Simulation summary

compound; symmetry; case; functional; remark; result
trigonal MnMgO2; P3m1; -; HSE06; -; largest spin moment on one atom 4.524 μB
trigonal GaAgOS; P3m1; at 7.5 GPa; PBE; -; calculated band gap 0.00 eV
orthorhombic CdCsI2Br; Fmmm; -; PBE+SOC; doubtful; hole mass (harmonic mean over directions) 1.143 m_e
tetragonal NbP; I41md; -2.4% biaxial strain in the (100) plane; PBE; -; volume 15.6 Å³ per atom